Calculated properties

compound  symmetry  case  method  remark  ¹⁷⁷Hf principal hyperfine coupling constant (smallest in magnitude) [MHz]  ¹⁷⁷Hf A-tensor eigenvalue of intermediate magnitude [MHz]  ¹⁷⁷Hf principal hyperfine coupling constant (largest in magnitude) [MHz]
monoclinic HfO2  No. 14  Y at the Hf position next to H at an interstitial site, charge -1, spin 1/2, about C1 symmetry, nucleus: Hf with 7 O at 2.04 to 2.26 Å, 5.64 Å from the atom with the most spin  hybrid DFT (HSE06)  hardly checked against measurements for such a metal; this charge is never the stable one; the orbital term is left out, and may be large; the isotropic part lacks core polarization  15.3  16.3  16.7